SevenNet-l3i5+D3(BJ) (machine-learned potential) gives Al1 Ga1 In2 O6 in Cm, monoclinic (under biaxial strain of +2% in the (001) plane) a strain energy per atom of 6.676 meV/atom and a mean in-plane stress σ_∥ (positive = tensile) of 4.303 GPa.
PBE predicts that Li2AuAgSn2 in P-6m2 (-2% biaxial strain in the (0001) plane) has a DOS near E_F (about ±0.2 eV) of 0.252 states/eV per atom.